Simulation summary

With ωB97M-V//ωB97X-D3(BJ), we obtain for gaseous YCl2(OtBu) (name: (tert-butoxo)dichloroyttrium) (remark: not checked against measurements) an IP_vert of 10.13 eV, a first adiabatic ionization energy of 9.30 eV, a vertical electron affinity of 0.84 eV, an adiabatic EA of 1.00 eV and a vertical detachment energy of the anion of 1.21 eV. With r²SCAN, we obtain for B3-type ZnS with Cd at 41.7% cation-site occupancy (zero external stress, random alloy modelled by one Zn28Cd20S48 SQS) (remark: not checked against measurements) a unit-cell dimension a of 5.588 angstrom. Calculations on a CuInP2S6-type monolayer of CuBiP2S6 (uniform polarization reversal at fixed lattice, starting with the dipole pointing up, s is the path length over all atoms) with r2SCAN+rVV10 (remark: not checked against measurements) yield a Δz of the mobile cation above the central plane at s = 0.3 Å of 1.11 angstrom, a Δz of the mobile cation above the central plane at s = 0.69 Å of 0.78 angstrom, a Δz of the mobile cation above the central plane at s = 0.99 Å of 0.55 angstrom, a Δz of the mobile cation above the central plane at s = 1.39 Å of 0.33 angstrom, a Δz of the mobile cation above the central plane at s = 1.73 Å of 0.18 angstrom and a Δz of the mobile cation above the central plane at s = 2.01 Å of 0.00 angstrom. With r2SCAN ΔSCF on HSE06 geometries, we obtain for a Hf atom (bonded to 6 O at 2.06 to 2.33 Å and 1 Si at 2.86 Å; 2.0 Å from the defect's centre; 0.9 Å into the monoclinic HfO2 from the interface) at an O vacancy (charge -1; spin moment 1 μB; 0.6 Å into the amorphous SiO2 from the interface) in a stack of (001)-oriented monoclinic HfO2 on amorphous SiO2 (remark: atoms' shifts narrowly missed their lab check; one small model of the interface; the mean of any spin-split line; the frozen core made Hf's shifts 21% too large in test molecules) a Hf 4f XPS chemical shift from the mean line inside the monoclinic HfO2 layer of the defect-free stack of -1.26 eV. With r²SCAN, we obtain for an unsupported 1.68-nm-thick nanosheet with (100) faces, made of PdSi [Pnma] (24 atomic layers thick, terminated on each side by Si 0.97 Å above the next Pd plane before relaxation, current in the [010] direction at 300 K) (remark: not checked against measurements) a Sharvin conductance per unit width of 8.63 G₀/nm, a ballistic Landauer conductance per cross-sectional area G/A of 0.399 ×10¹⁵ S/m², a ballistic G/A as a fraction of the bulk value of 0.812 and a conductivity ratio σ/σ_bulk assuming equal, constant relaxation times of 0.529. Calculations on P at an interstitial site in β-MoSi2 [P6_222] with HSE (remark: a lower state may be missing; a further charge may be stable; this method missed its lab check) yield a most positive stable charge state of 1 e. Calculations on a neutral Ge atom on Si's site in H-terminated 3C-SiC(001)-(2×1) (1.52 nm² surface cell) with r2SCAN+rVV10 (remark: this method missed its lab check) yield a segregation energy from the ninth to the top atomic layer, negative if favourable of -0.63 eV, an E_seg(9→3), inter-row site, negative = favourable of -0.02 eV and a segregation energy to the 3rd atomic layer from the 9th, under a dimer row (negative = energetically favored) of 0.01 eV. With HSE, we obtain for an O atom (bonded to 1 Al at 1.81 Å, 1 Ga at 1.92 Å and 2 Zn at 1.96 to 2.26 Å; 2.8 Å from the defect's centre; 0.3 Å into the amorphous Al2O3 from the interface) at an O vacancy with added N (charge -1; 0.9 Å into the amorphous InGaZn4O7 from the interface) in a stack of all-amorphous Al2O3-on-InGaZn4O7 stack (remark: one small model of the interface) a ground-state IAO charge of O of -1.03 e.